Compound	Symmetry	Functional	Formation energy per atom [eV per atom]
TaNbWSi6	Fmm2	PBEsol	-0.51
tetragonal In3BN2P2	P-4m2, no. 115	PBEsol	0.02
Al4P3Sb	P3m1	HSE06	-0.55
RbYSe2	R-3m	PBEsol	-1.76
rhombohedral SrLi4Sb2	R-3m, no. 166	BEEF-vdW	-0.77
tetragonal SnIn4Sb	P4/mmm, no. 123	r2SCAN	0.08
trigonal InCo2PdSb	P3m1, no. 156	HSE06	0.13
tetragonal AgBaSi3	I4mm, no. 107	optB88-vdW	-0.25